First-principles data

Compound  Space group  System  Method  Result
RbCrS2  R3m  +2% biaxial strain in the (10-10) plane, other dimensions held  PBEsol  largest single-site spin moment (m_max) 2.874 Bohr magnetons; strain energy Es 7.134 meV per atom; ⟨σ∥⟩ (tension positive) 2.627 GPa
MgMn4Se2Te3  I-4m2  -  HSE06  largest single-site spin moment (m_max) 4.703 Bohr magnetons